Task: estimate the r²SCAN result for Ru on Au's site at the intrinsic stacking fault on (111) in Au (Fm-3m) (remark: this method missed its lab check).
Answer: change in fault energy per 1% of sites, estimated for a dilute random solid solution 6.9 mJ/m²

Q: What does scalar-relativistic ωB97M-V give for an isolated neutral Fe–In atom pair (lowest-lying state found, unrestricted orbitals) (remark: unlike r2SCAN's)?
A: The 2M_S at R = 1.1 Å is 3.

Task: estimate the dielectric-dependent range-separated hybrid r2SCAN result for F adatom on a freestanding GaTe monolayer.
Answer: highest thermodynamically stable charge state 1 e and lower limit of the stable charge-state range -1 e

Q: What does HISS give for oxygen vacancy near the a-HfO2/a-SiO2 interface (2.0 Å into the amorphous HfO2 from interface 1, total charge 0, reaction: among the atoms of the O vacancy + H2, a step that breaks Hf-H, Hf-O, Hf-H, Hf-O, Hf-O and Hf-H and forms Hf-O, Hf-H, Hf-O, Hf-O, Hf-O, Hf-O, Hf-H, Hf-H and O-Si) (remark: one path at one site in one model; a more direct path may be much lower; may include a change elsewhere in the stack; the start differs between HSE06 and r2SCAN; not checked against measurements)?
A: The Ea,fwd is 0.27 eV.

Q: What does r²SCAN give for an O atom (bonded to 4 In; 3.41 Å from the defect) at interstitial H (charge +1; as a hydroxyl; nearest metals In at 2.6 Å, In at 2.6 Å, In at 2.9 Å, Ga at 3.1 Å and In at 3.1 Å) in low-density amorphous InGaZnO4 (5.24 g/cm³) (remark: not checked against measurements; a learned potential made the glass; without the cell's charged background, about 0.2 eV higher per unit of positive charge; with the core hole its sign may differ)?
A: The initial-state oxygen 1s core-electron binding energy minus its mean value in the film without defects is 0.58 eV and the initial-state chemical shift of the O 1s XPS binding energy from the same atom's defect-free value is 0.25 eV.

Q: What does PBEsol on HSE06 geometries give for a Fe interstitial (Fe_i) in 4H-silicon carbide (4H polytype, charge +1, spin 3/2, about C3v symmetry, nucleus: C with 4 Si at 1.89 to 1.94 Å and 1 Fe at 2.36 Å, 2.36 Å from the atom with the most spin, mean of 3 alike)?
A: The ¹³C Fermi contact term a is 12.4 MHz, the anisotropic ¹³C HFC A_aniso (A∥ = A_iso + 2A_aniso) is 2.52 MHz and the spin-up minus spin-down electron count in the atom's Voronoi cell is 0.051 electrons.

Task: estimate the HSE06 + transition-state theory with r2SCAN prefactors result for interstitial H in amorphous In-Ga-Zn oxide (In:Ga:Zn = 2:3:1) (174-atom sample no. 5) (remark: a learned potential made the glass; the activation energy is too high, to judge by measurements).
Answer: activation energy Ea for diffusion of the defect with charge +1 between 100 and 400 °C 1.57 eV and log10 of the diffusion pre-exponential factor D0 in cm²/s, charge state +1, 100 to 400 °C -1.1

Q: What does transition-state theory on rev-vdW-DF2//r2SCAN+rVV10 give for the reaction Ru(EtCp)2 → C14H17Ru* + H* (by C-H scission; Ru(EtCp)2 = bis(ethylcyclopentadienyl)ruthenium) at a full inhibitor layer of C6H6 (bound by C6H6 → C6H6*; 2.5 per nm²) on clean (0001) facet of Ru (at a gas pressure of 10 Pa, in a 1.57 nm² simulation cell) (remark: not checked against measurements; assumes that the H is carried off; includes a rearrangement of the surface; the inhibitors move aside, over an unknown barrier; with estimated vibrations)?
A: The log10(r_net / s⁻¹) per site at 150 °C, competing reactions neglected is -11.8, the log10(r_net / s⁻¹) per site at 250 °C, competing reactions neglected is -9.9 and the log10(r_net / s⁻¹) per site at 350 °C, competing reactions neglected is -8.5.

Q: What does r2SCAN on HSE06 geometries give for a Cu interstitial paired with a C atom occupying a Si lattice site (Cu_i–C_Si) in alpha-quartz silica (charge +2, spin 1/2, about C1 symmetry, nucleus: Cu with 3 O at 1.80 to 2.14 Å and 1 Si at 2.61 Å, part of the defect and with the most spin) (remark: transition-metal guests' couplings missed their lab check; the orbital term is left out, and may be large)?
A: The b(⁶³Cu) in A∥ = a + 2b is 239 MHz.

Q: What does PBEsol ΔSCF on r2SCAN geometries give for C on Ge's site next to interstitial F in diamond-cubic Ge (Fd-3m) (at the measured lattice, charge -1, atom: Ge with 1 F at 2.11 Å, 1 C at 2.13 Å and 3 Ge at 2.51 to 2.55 Å, 2.1 Å from the defect) (remark: such values missed their lab check; one k-point can split like atoms by about 0.3 eV)?
A: The Ge 2p core-level shift relative to the perfect crystal is 0.10 eV.

Q: What does PBEsol ΔSCF on r2SCAN+rVV10 geometries give for a Cl atom (in Cl3Hf; bonded to Hf) of the adsorbed product of the step HfCl4 → HfCl3* + Cl* on clean m-ZrO2(-111) (surface coverage 0.75 nm⁻²) (remark: not checked against measurements; the product may have lower forms)?
A: The Cl 2p3/2 core-level shift (CLS) from the line of Cl bound to Hf in gas-phase HfCl4 is -1.73 eV.

Q: What does LAK on r2SCAN geometries give for an In atom (with a share of the trapped electrons; neighbours O at 2.19, 2.23, 2.27, 2.34 and 2.53 Å; nearest metal In at 2.77 Å; 3.47 Å from the defect) at interstitial H (charge -1; as a hydroxyl; nearest metals In at 2.5 Å, In at 2.6 Å, In at 2.8 Å, In at 2.8 Å and Zn at 3.4 Å) in amorphous phase of In-Ga-Zn-O with 10:1:1 cation stoichiometry (remark: such values missed their lab check, which had only other elements; a learned potential made the glass; it may ionize in a larger cell; metals trap two of the electrons, and in HSE06 such forms are almost never as stable as charge +1)?
A: The ¹¹⁵In nuclear quadrupole coupling constant (C_Q) is -182 MHz and the quadrupolar asymmetry is 0.67.

Task: estimate the PBEsol on r2SCAN geometries result for a Fe atom occupying a Ni lattice site (FeNi) in nickel monosilicide (Pnma, No. 62) (remark: not checked against measurements).
Answer: heat of solution of iron (references: bulk Fe and bulk Ni) 0.04 eV

Task: estimate the r²SCAN result for an O atom (bonded to 4 Zn at 1.91 to 2.11 Å) in amorphous In-Ga-Zn oxide (In:Ga:Zn = 1:1:2) (defect-free, quenched sample 1) (remark: such values missed their lab check; a learned potential made the glass).
Answer: ¹⁷O quadrupolar coupling constant C_Q 2.27 MHz and quadrupolar asymmetry 0.68

Task: estimate the DD-r2SCAN result for a H interstitial paired with a Mg vacancy (H_i–V_Mg) in rock-salt magnesium oxide (most stable configuration of each charge state) (remark: the supercell may bias an open shell's anisotropy; not checked against measurements).
Answer: min. slope of formation energy vs. (001) biaxial tensile strain across orientational variants of the defect, q = +1, EF = VBM -95 meV/%, maximum dE_f/dε over defect orientations for biaxial tensile strain in the (001) plane, q = +1, EF at the VBM -34 meV/%, strain derivative of the defect formation energy for uniaxial stress along [110] (tensile strain positive), charge state +1, EF at the VBM, minimum over defect orientations -45 meV/% and max ∂E_form/∂ε for [110] uniaxial stress, tension positive, maximum taken over orientations, charge state q = +1, εF = VBM -9 meV/%

Q: What does scalar-relativistic r2SCAN give for an isolated neutral Al–La atom pair (lowest-lying state found, unrestricted orbitals)?
A: The ⟨S^2⟩ at 0.6 Å separation is 2.01, the ⟨S^2⟩ at 0.7 Å separation is 6.01, the ⟨S^2⟩ at 0.8 Å separation is 6.02, the ⟨S^2⟩ at 0.9 Å separation is 6.03, the ⟨S^2⟩ at 1 Å separation is 6.05 and the ⟨S^2⟩ at 1.1 Å separation is 6.06.

Task: estimate the r²SCAN result for the (115)[1-10] symmetric tilt boundary of C11b-WSi2.
Answer: maximum interstitial hole radius (hole center to nearest nucleus) 2.08 Å

Task: estimate the LDA on r2SCAN geometries result for slip by 1/6[11-2] on (111) in Si (Fd-3m) (in the glide set, with 10×10²⁰ free holes per cm³) (remark: not checked against measurements).
Answer: unstable stacking fault energy γ_usf with relaxation only normal to the slip plane 1538 mJ/m² and γ-surface energy at the full slip vector, atoms relaxed only perpendicular to the slip plane 26.0 mJ/m²

Q: What does optB88-vdW//rev-vdW-DF2 give for atomic B adlayer on Pt(111) (surface cell area 1.29 nm²) (remark: the surface itself rearranges; may be far too high, as forms that rebuild the surface were set aside)?
A: The average formation energy per adsorbate with respect to BH3 and H2 gases, 7.0 adsorbates/nm² is -1.57 eV, the average formation energy per adsorbate with respect to BH3 and H2 gases, 9.3 adsorbates/nm² is -1.50 eV, the average formation energy per adsorbate with respect to BH3 and H2 gases, 14.8 adsorbates/nm² is -1.18 eV, the average formation energy per adsorbate with respect to BH3 and H2 gases, 21.8 adsorbates/nm² is -0.98 eV and the average formation energy per adsorbate with respect to BH3 and H2 gases, 23.3 adsorbates/nm² is -0.89 eV.

Task: estimate the harmonic transition-state theory on rev-vdW-DF2 result for the reaction Co(cyclo[C(CHCH3)CHCHCHCH])(EtCp)* → Co(EtCp)* + cyclo[C(CHCH3)CHCHCHCH]* on Al/Co-terminated CoAl(110) (remark: this method missed its lab check on barriers; no saddle, as the path falls straight to the products).
Answer: log10 of the forward rate coefficient in s⁻¹ at 200 °C 12.3, log10 of the forward rate coefficient in s⁻¹ at 300 °C 12.5, log10 of the forward rate coefficient in s⁻¹ at 400 °C 12.7 and log10(k_rev/s⁻¹) at 300 °C, per site at unit coverages 2.8

Q: What does LAK ΔSCF on r2SCAN geometries give for an O atom (neighbours In at 2.07 Å (which has 5 O), In at 2.10 Å (5 O), In at 2.12 Å (4 O), In at 2.53 Å (6 O); 2.79 Å from the defect) at an O vacancy holding two H (charge 0; as two H on metals; the missing O was bonded to 4 In; nearest metals In at 2.2 Å, In at 2.2 Å, In at 2.2 Å, In at 2.3 Å and In at 3.7 Å) in amorphous phase of In-Ga-Zn-O with 4:1:1 cation stoichiometry (remark: not checked against measurements; a learned potential made the glass; includes a lasting rearrangement of the glass)?
A: The oxygen 1s core-level binding energy minus its mean value in the film without defects is -0.03 eV.

Q: What does scalar-relativistic LDA give for an isolated neutral He–Tl atom pair (lowest-energy state found, zero impact parameter, as a function of c.m. collision energy) (remark: not checked against measurements; lacks spin-orbit coupling, which matters here)?
A: The closest-approach distance at 1 eV is 1.815 Å, the closest-approach distance at 3 eV is 1.541 Å, the closest-approach distance at 10 eV is 1.234 Å, the closest-approach distance at 30 eV is 0.968 Å and the closest-approach distance at 100 eV is 0.697 Å.

Q: What does r²SCAN give for a Mg atom occupying a Si lattice site (MgSi) in β-silicon nitride (charge 0, Cs symmetry, local vibrational mode: the 5th highest of 6, mostly of atoms other than the defect's Mg, in a phonon gap) (remark: its lab check passed, but had no case like this; a nearby empty level may soften the modes too much)?
A: The Δω_harm (²⁴Mg → ²⁶Mg at the defect Mg) is -3.5 cm-1 and the isotopic shift in harmonic frequency on replacing ¹⁴N with ¹⁵N at a site 1.92 Å from the defect's Mg is -15.0 cm-1.

Task: estimate the HSE06 on r2SCAN+rVV10 geometries result for polar orthorhombic (Pca21) HfO2 with Nb on 6.25% of the cation sites and N on 3.12% of the anion sites (cell relaxed to zero stress, single Hf30Nb2O62N2 SQS, all units switched together through Pbcm, oxygen penetrating the cation planes) (remark: not checked against measurements).
Answer: polarisation switching barrier 190.9 meV per formula unit